4H-SiC [P6_3mc], Sc dopant on a Si site (ScSi), minimum-energy configuration at every charge state | DD-r2SCAN (remark: not checked against measurements) | lowest of the three principal elastic dipole components, charge -1, Fermi level pinned to the VBM (positive = lattice dilation): 13.4 eV | median eigenvalue of P_ij for q = -1 and E_F = E_v (positive = lattice expansion): 15.1 eV | highest elastic dipole principal value for the defect with charge -1, Fermi level at the top of the valence band (expansion positive): 15.1 eV
hafnon (HfSiO4), H–H defect pair (H_i–H_i), minimum-energy configuration at every charge state | HSE06 (remark: not checked against measurements) | lowest eigenvalue of the elastic dipole tensor in charge state 0 (positive for lattice expansion): 1.1 eV | P_2 (q = 0), elastic dipole tensor eigenvalue with P_1 ≤ P_2 ≤ P_3 (positive for expansion): 3.3 eV | largest principal value of the elastic dipole tensor in charge state 0 (positive for lattice expansion): 9.1 eV
wurtzite GaN, Ar interstitial (Ar_i), in the lowest-energy configuration along its migration path | HSE06 (remark: not checked against measurements) | lowest eigenvalue of the elastic dipole tensor in charge state 0 (positive for lattice expansion): 17.8 eV | P_2 (q = 0), elastic dipole tensor eigenvalue with P_1 ≤ P_2 ≤ P_3 (positive for expansion): 17.8 eV | largest principal value of the elastic dipole tensor in charge state 0 (positive for lattice expansion): 43.2 eV
β-Si3N4, Hf interstitial (Hf_i), in the lowest-energy configuration along its migration path | HSE06 (remark: the supercell may bias an open shell's anisotropy; not checked against measurements) | lowest of the three principal elastic dipole components, charge +2, Fermi level pinned to the VBM (positive = lattice dilation): 5.7 eV | median eigenvalue of P_ij for q = +2 and E_F = E_v (positive = lattice expansion): 8.7 eV | highest elastic dipole principal value for the defect with charge +2, Fermi level at the top of the valence band (expansion positive): 8.7 eV
InGaZnO4 [P2/m], Pt on Ga's site, with its cations ordered, in its lowest form at each charge | DD-r2SCAN (remark: the supercell may bias an open shell's anisotropy; not checked against measurements) | lowest eigenvalue of the elastic dipole tensor in charge state 0 (positive for lattice expansion): 3.2 eV | P_2 (q = 0), elastic dipole tensor eigenvalue with P_1 ≤ P_2 ≤ P_3 (positive for expansion): 5.9 eV | largest principal value of the elastic dipole tensor in charge state 0 (positive for lattice expansion): 14.0 eV
theta-TaN [P-6m2], vacancy–Ge defect pair (VTa–GeTa), in the lowest-energy configuration along its migration path | RPBE (remark: a rival form or path lies close; not checked against measurements) | lowest principal value of the force dipole tensor (positive when it dilates the crystal): -11.4 eV | median of the three elastic dipole tensor eigenvalues (positive when the crystal tends to expand): 0.4 eV | elastic dipole tensor, max. principal value (> 0 for expansion): 0.4 eV
diamond cubic Si, As interstitial (As_i), minimum-energy configuration at every charge state | HSE06 | lowest of the three principal elastic dipole components, charge +1, Fermi level pinned to the VBM (positive = lattice dilation): 10.3 eV | median eigenvalue of P_ij for q = +1 and E_F = E_v (positive = lattice expansion): 10.7 eV | highest elastic dipole principal value for the defect with charge +1, Fermi level at the top of the valence band (expansion positive): 21.1 eV
HfZrO4 [Pc], Ta on Hf's site, an ordered alloy, in its lowest form at each charge | r2SCAN (remark: the supercell may bias an open shell's anisotropy; not checked against measurements) | lowest of the three principal elastic dipole components, charge -1, Fermi level pinned to the VBM (positive = lattice dilation): -1.7 eV | median eigenvalue of P_ij for q = -1 and E_F = E_v (positive = lattice expansion): 2.4 eV | highest elastic dipole principal value for the defect with charge -1, Fermi level at the top of the valence band (expansion positive): 4.1 eV
zinc-blende GaAs, Si interstitial (Si_i), in the lowest-energy configuration along its migration path | PBEsol (remark: the same calculation in r2SCAN missed its lab check) | lowest of the three principal elastic dipole components, charge +2, Fermi level pinned to the VBM (positive = lattice dilation): 7.8 eV | median eigenvalue of P_ij for q = +2 and E_F = E_v (positive = lattice expansion): 9.0 eV | highest elastic dipole principal value for the defect with charge +2, Fermi level at the top of the valence band (expansion positive): 9.0 eV
m-HfO2, Si–F defect pair (SiHf–FO), minimum-energy configuration at every charge state | r2SCAN (remark: the supercell may bias an open shell's anisotropy; not checked against measurements) | lowest eigenvalue of the elastic dipole tensor in charge state 0 (positive for lattice expansion): -2.3 eV | P_2 (q = 0), elastic dipole tensor eigenvalue with P_1 ≤ P_2 ≤ P_3 (positive for expansion): 1.5 eV | largest principal value of the elastic dipole tensor in charge state 0 (positive for lattice expansion): 4.4 eV
zinc-blende InP [F-43m], In vacancy (VIn), minimum-energy configuration at every charge state | r2SCAN | lowest of the three principal elastic dipole components, charge -2, Fermi level pinned to the VBM (positive = lattice dilation): -10.5 eV | median eigenvalue of P_ij for q = -2 and E_F = E_v (positive = lattice expansion): -6.0 eV | highest elastic dipole principal value for the defect with charge -2, Fermi level at the top of the valence band (expansion positive): -6.0 eV
ZrSiO4 [I4_1/amd], Zr vacancy (VZr), minimum-energy configuration at every charge state | DD-r2SCAN (remark: not checked against measurements) | lowest of the three principal elastic dipole components, charge -2, Fermi level pinned to the VBM (positive = lattice dilation): 1.7 eV | median eigenvalue of P_ij for q = -2 and E_F = E_v (positive = lattice expansion): 14.8 eV | highest elastic dipole principal value for the defect with charge -2, Fermi level at the top of the valence band (expansion positive): 16.1 eV
monoclinic ZrO2 [P21/c], N on O's site, in its lowest form at each charge | r2SCAN (remark: not checked against measurements) | lowest of the three principal elastic dipole components, charge -1, Fermi level pinned to the VBM (positive = lattice dilation): 1.2 eV | median eigenvalue of P_ij for q = -1 and E_F = E_v (positive = lattice expansion): 1.8 eV | highest elastic dipole principal value for the defect with charge -1, Fermi level at the top of the valence band (expansion positive): 6.2 eV
α-quartz SiO2 [P3221], interstitial N, in its lowest form at each charge | DD-r2SCAN (remark: the supercell may bias an open shell's anisotropy; not checked against measurements) | lowest eigenvalue of the elastic dipole tensor in charge state 0 (positive for lattice expansion): 0.1 eV | P_2 (q = 0), elastic dipole tensor eigenvalue with P_1 ≤ P_2 ≤ P_3 (positive for expansion): 3.3 eV | largest principal value of the elastic dipole tensor in charge state 0 (positive for lattice expansion): 4.5 eV
bixbyite In2O3, O vacancy (VO), minimum-energy configuration at every charge state | r2SCAN (remark: the supercell may bias an open shell's anisotropy; not checked against measurements) | lowest of the three principal elastic dipole components, charge +1, Fermi level pinned to the VBM (positive = lattice dilation): 3.2 eV | median eigenvalue of P_ij for q = +1 and E_F = E_v (positive = lattice expansion): 4.8 eV | highest elastic dipole principal value for the defect with charge +1, Fermi level at the top of the valence band (expansion positive): 6.3 eV
θ-CuAl2 [I4/mcm], Si dopant on a Cu site (SiCu) | PBEsol (remark: not checked against measurements) | lowest principal value of the force dipole tensor (positive when it dilates the crystal): 1.9 eV | median of the three elastic dipole tensor eigenvalues (positive when the crystal tends to expand): 1.9 eV | elastic dipole tensor, max. principal value (> 0 for expansion): 4.6 eV
L12 Al3Sc, Rh dopant on an Al site (RhAl) | RPBE (remark: not checked against measurements) | lowest principal value of the force dipole tensor (positive when it dilates the crystal): -3.0 eV | median of the three elastic dipole tensor eigenvalues (positive when the crystal tends to expand): -0.8 eV | elastic dipole tensor, max. principal value (> 0 for expansion): -0.8 eV
alpha-Al2O3 [R-3c], Ca dopant on an Al site (CaAl), minimum-energy configuration at every charge state | r2SCAN (remark: not checked against measurements) | lowest of the three principal elastic dipole components, charge -1, Fermi level pinned to the VBM (positive = lattice dilation): 9.4 eV | median eigenvalue of P_ij for q = -1 and E_F = E_v (positive = lattice expansion): 25.9 eV | highest elastic dipole principal value for the defect with charge -1, Fermi level at the top of the valence band (expansion positive): 25.9 eV
MgO [Fm-3m], vacancy–Li defect pair (VO–LiMg), minimum-energy configuration at every charge state | HSE06 (remark: the supercell may bias an open shell's anisotropy; not checked against measurements) | lowest eigenvalue of the elastic dipole tensor in charge state 0 (positive for lattice expansion): 0.2 eV | P_2 (q = 0), elastic dipole tensor eigenvalue with P_1 ≤ P_2 ≤ P_3 (positive for expansion): 1.3 eV | largest principal value of the elastic dipole tensor in charge state 0 (positive for lattice expansion): 1.3 eV
wurtzite AlN [P63mc], Y on Al's site, in its lowest form at each charge | HSEsol (remark: not checked against measurements) | lowest of the three principal elastic dipole components, charge +1, Fermi level pinned to the VBM (positive = lattice dilation): 13.8 eV | median eigenvalue of P_ij for q = +1 and E_F = E_v (positive = lattice expansion): 14.8 eV | highest elastic dipole principal value for the defect with charge +1, Fermi level at the top of the valence band (expansion positive): 18.9 eV
C-type Y2O3, Ge dopant on an Y site (GeY), minimum-energy configuration at every charge state | HSE06 (remark: not checked against measurements) | lowest of the three principal elastic dipole components, charge -1, Fermi level pinned to the VBM (positive = lattice dilation): 3.1 eV | median eigenvalue of P_ij for q = -1 and E_F = E_v (positive = lattice expansion): 5.5 eV | highest elastic dipole principal value for the defect with charge -1, Fermi level at the top of the valence band (expansion positive): 7.7 eV
beta-Ga2O3 [C2/m], Ge interstitial (Ge_i), in the lowest-energy configuration along its migration path | HSE06 (remark: a rival form or path lies close; not checked against measurements) | lowest of the three principal elastic dipole components, charge +2, Fermi level pinned to the VBM (positive = lattice dilation): 20.2 eV | median eigenvalue of P_ij for q = +2 and E_F = E_v (positive = lattice expansion): 20.8 eV | highest elastic dipole principal value for the defect with charge +2, Fermi level at the top of the valence band (expansion positive): 24.3 eV
anatase TiO2, N–N defect pair (NO–NO), minimum-energy configuration at every charge state | HSE06 (remark: not checked against measurements) | lowest of the three principal elastic dipole components, charge +4, Fermi level pinned to the VBM (positive = lattice dilation): 20.4 eV | median eigenvalue of P_ij for q = +4 and E_F = E_v (positive = lattice expansion): 23.5 eV | highest elastic dipole principal value for the defect with charge +4, Fermi level at the top of the valence band (expansion positive): 28.8 eV
MnP-type NiSi, B interstitial (B_i), in the lowest-energy configuration along its migration path | PBEsol (remark: a rival form or path lies close; not checked against measurements) | lowest principal value of the force dipole tensor (positive when it dilates the crystal): 4.1 eV | median of the three elastic dipole tensor eigenvalues (positive when the crystal tends to expand): 7.8 eV | elastic dipole tensor, max. principal value (> 0 for expansion): 8.8 eV
alpha-quartz GeO2, B dopant on a Ge site (BGe), minimum-energy configuration at every charge state | DD-r2SCAN (remark: not checked against measurements) | lowest of the three principal elastic dipole components, charge -1, Fermi level pinned to the VBM (positive = lattice dilation): -7.1 eV | median eigenvalue of P_ij for q = -1 and E_F = E_v (positive = lattice expansion): -6.0 eV | highest elastic dipole principal value for the defect with charge -1, Fermi level at the top of the valence band (expansion positive): -2.8 eV
sinoite (Si2N2O), Cr dopant on a Si site (CrSi), minimum-energy configuration at every charge state | r2SCAN (remark: the supercell may bias an open shell's anisotropy; not checked against measurements) | lowest of the three principal elastic dipole components, charge -1, Fermi level pinned to the VBM (positive = lattice dilation): 5.6 eV | median eigenvalue of P_ij for q = -1 and E_F = E_v (positive = lattice expansion): 8.3 eV | highest elastic dipole principal value for the defect with charge -1, Fermi level at the top of the valence band (expansion positive): 15.8 eV
zinc-blende Si0.5Ge0.5, Co dopant on a Si site (CoSi), ordered alloy, ground-state structure in each charge state | r2SCAN (remark: not checked against measurements) | lowest eigenvalue of the elastic dipole tensor in charge state 0 (positive for lattice expansion): -4.5 eV | P_2 (q = 0), elastic dipole tensor eigenvalue with P_1 ≤ P_2 ≤ P_3 (positive for expansion): -4.5 eV | largest principal value of the elastic dipole tensor in charge state 0 (positive for lattice expansion): 2.5 eV